Simulation summary

Formula & Symmetry & System & lab value & Method & Result \\
\hline
MoMg$_3$O$_6$ & R3, rhombohedral & - & - & LAK & calculated widest gap in the density of states around E$_F$ 2.938 eV; calculated occupied-unoccupied gap 2.938 eV \\
In2Al3PAs4 & I-4m2 & Si substituting for As (site 1 of 2), 1 in 12 & - & HSE & calculated widest gap in the density of states around E$_F$ 1.506 eV; calculated occupied-unoccupied gap 0.000 eV \\
MnGeCl$_4$ & C2/m, monoclinic & - & - & DD-r²SCANH & calculated widest gap in the density of states around E$_F$ 4.736 eV; calculated occupied-unoccupied gap 4.736 eV; highest spin magnetic moment among all atomic sites 4.642 μ_B \\
strontium thiogallate & Cccm, orthorhombic & - & SrGa2S4 (orthorhombic, Fddd): band gap = 4.4 eV & HSE & calculated widest gap in the density of states around E$_F$ 3.865 eV; calculated occupied-unoccupied gap 3.865 eV \\
GeSi$_2$ & P2/m, monoclinic & - & - & HSE & calculated widest gap in the density of states around E$_F$ 1.097 eV; calculated occupied-unoccupied gap 1.097 eV \\
ReBa$_2$LiN$_4$ & P2$_1$/m, monoclinic & - & - & TASK & calculated widest gap in the density of states around E$_F$ 2.821 eV; calculated occupied-unoccupied gap 2.821 eV \\
ordered GaAs$_{0.5}$Sb$_{0.5}$ & Pmn2$_1$, orthorhombic & - & GaAs0.5Sb0.5 (alloy, F-43m): band gap = 0.81 eV & r²SCAN & calculated widest gap in the density of states around E$_F$ 0.293 eV; calculated occupied-unoccupied gap 0.293 eV \\
cubic cadmium sulphide & F$\bar{4}$3m, cubic & substitutional Gd on the Cd site (GdCd), 1/16 substitution & undoped CdS (zincblende, F-43m): band gap = 2.4 eV (300 K, direct) & HSE & calculated widest gap in the density of states around E$_F$ 2.077 eV; calculated occupied-unoccupied gap 0.000 eV \\